| Compound | Symmetry | System | Theory | Result |
|---|---|---|---|---|
| K2NiF4-type calcium orthosilicate | - | Mg(Ca) defect, 1 out of 10 | SevenNet-l3i5+D3(BJ) (machine-learned potential) | substitution energy 1.9 eV |
| Al3Ga5AsSb7 | Pmm2 | Sn(Al) defect (site 2 of 3), 1 out of 6 | r2SCAN meta-GGA | lattice constant a 4.352 Å; lattice constant b 8.783 Å; lattice constant c 12.08 Å; mean distance from the doped site to its 4 nearest neighbours 2.825 Å; change in volume per atom 2.099 % |